Compound, System, Method, Remark, Result
Si(100) 2×1 with both atoms of every dimer bearing one H, "etch step (*Si)2(*SiH)SiH + HCl(g) → (*Si)2SiHCl + *SiH2 (HCl breaking the Si-Si dimer bond), surface unit cell of 1.18 nm²", HSE06-D3(BJ)//r²SCAN+rVV10, not checked against measurements, "E_ads of the reactant prior to reaction (more negative = stronger binding) -0.16 eV; energy of reaction, separated reactants to product -0.93 eV"
α-cristobalite SiO2(101) with 4.9 single silanols per nm², "reaction O-SiH2(NEt2)* + H → O-SiH(NEt2)* + H2 (hydrogen abstraction by a radical; following O-H* + SiH2(NEt2)2 → O-SiH2(NEt2)* + HNEt2; the grafted Si is bonded to one O of the surface), 1.63 nm² cell", r²SCAN+rVV10, not checked against measurements, "adsorption energy before reaction, E(adsorbed) − E(separated) -0.07 eV; energy of the separated products relative to the separated reactants -0.62 eV; E(adsorbed products) − E(separated reactants), before desorption -0.67 eV; ΔE_des of the gaseous product 0.05 eV"
Si(110) surface with all other surface sites capped by H, "reaction SiH3CH3(g) → SiH2CH3* + H* (dissociative adsorption; SiH2CH3 goes to the Ge atom and H to the Si atom) at two bonded surface atoms (bare Si and bare Ge), surface cell area 1.25 nm²", HSE06-D3(BJ)//r²SCAN+rVV10 with a CCSD(T) cluster correction, not checked against measurements, "adsorption energy before reaction, E(adsorbed) − E(separated) -0.50 eV; product energy referenced to the separated reactants -2.19 eV"